Sr3Ti2ZrO9 (P-3m1), +2.4% (0001) biaxial strain by r2SCAN+D3(BJ)-ATM -> mean electronic relative permittivity 5.108, long-wavelength refractive index (mean over directions) 2.260, birefringence (extraordinary less ordinary index) -0.036
Ca2CdBi2 (Cmc21), on the lattice of Sr2CdBi2 by PBEsol -> lowest optical phonon at the zone centre (negative if imaginary) 35.85 cm⁻¹
Pt10CuNi (Imm2) by PET-OMat-S (machine-learned potential) -> shear modulus (Hill average) 45.92 GPa, Young's modulus (Hill average) 128.9 GPa, highest zone-centre vibration of the computed cell 183.8 cm⁻¹, energy of mixing from Pt5Ni and Pt5Cu in the P-62m structure -0.133 meV/atom, Poisson's ratio (Hill average) 0.404, longitudinal speed of sound in a polycrystal 3.876 km/s
ordered SrTe0.6S0.2Se0.2 (Cm) by HSE06 -> lowest optical phonon at the zone centre (negative if imaginary) 54.45 cm⁻¹
AgZnInSe3 (Cm) by PET-OMat-S (machine-learned potential) -> lowest optical phonon at the zone centre (negative if imaginary) 31.70 cm⁻¹, mean lattice thermal conductivity at 300 K 1.894 W/(m K), mean lattice thermal conductivity at 300 K with a single isotope of each element 1.904 W/(m K)
FrRbAg2Te2 (P-3m1), strained +2.25% in shear between [11-20] and [1-100] by PBEsol -> energy relative to the unstrained cell 1.019 meV/atom, shear stress 0.407 GPa
YSc6AlN8 (Cmmm) by HSE06 -> volume 11.3 Å³ per atom
RhAg (Pm-3m) by HSE12 -> theoretical band gap 0.00 eV
ordered KLiSe0.5Te0.5 (P4mm) by r2SCAN -> lattice constant a 4.659 Å, lattice constant c 7.508 Å, density 3.043 g/cm³, mean distance to the nearest neighbour 2.943 Å
GaAl2BAs4 (P3m1) by r2SCAN-L (remark: doubtful: the gap is so narrow that the bands may be inverted) -> electron effective mass 0.09 electron masses
LaNiZnGe2 (I-4m2) by SCAN+rVV10 (remark: doubtful: it includes the strain energy of another functional's geometry) -> formation energy -0.69 eV per atom
Ag4SnBi (P4/mmm) by AM05 -> formation energy 0.05 eV per atom
CaLaS2 (P4/mmm) by PBEsol -> bulk modulus 76 GPa
K3Y2LuTe6 (C2/m) by PBEsol (remark: doubtful) -> electron effective mass 0.45 electron masses
ordered Hg0.5Zn0.5SiP2 (I-4) by PBEsol -> bulk modulus 89 GPa
TiAg (Pm-3m) by AM05+SOC -> magnetic moment 0.47 μB per atom